Computed values

With DFT-LDA, we obtain for a (100) film of TiCu (about 8 Å thick) a work function of 3.85 eV.

With AM05, we obtain for L11 PtCu (11-20) (9.6-Å-thick slab) a work function of 4.88 eV.

With GGA-PBEsol, we obtain for the (10-10) surface of TiMoN2 (P-3m1) (12.3 Å film) a work function of 3.91 eV.

With GGA-PBEsol, we obtain for Ti3Pb (0001) (P63/mmc, no. 194) (9.5-Å-thick slab) a work function of 4.31 eV.

With DFT-LDA, we obtain for the (0001) surface of Mn3Ir (P63/mmc) (4.0 Å film) (remark: doubtful) a work function of 5.38 eV.

Calculations on WSiC2 (11-20) (R3m, no. 160) (7.8-Å-thick slab) with GGA-PBE yield a work function of 4.59 eV.

With PW91, we obtain for AgAl3 (010) (C2/m, no. 12) (7.4-Å-thick slab) a work function of 4.11 eV.

Calculations on the (001) surface of TaNb2 (Fmmm) (21.1 Å film) with GGA-PBE yield a work function of 4.54 eV.

With revPBE, we obtain for La2Sb (100) (I4/mmm, no. 139) (9.3-Å-thick slab) a work function of 1.88 eV.

Calculations on a slab model of the (001) surface of Pt2GeSi (approximately 11 Å thick, indexed in the ordered unit cell, with Sn on the outermost Si sites) with HSEsol (remark: doubtful: this k-mesh is coarse for a metal) yield a work function of 4.44 eV.

Calculations on the (001) surface of CoNi2Si6 (Immm) (22.6 Å film) with GGA-PBEsol yield a work function of 4.88 eV.

With r2SCAN meta-GGA, we obtain for In2AlP2Sb (100) (I4mm, no. 107) (3.7-Å-thick slab) a work function of 3.54 eV.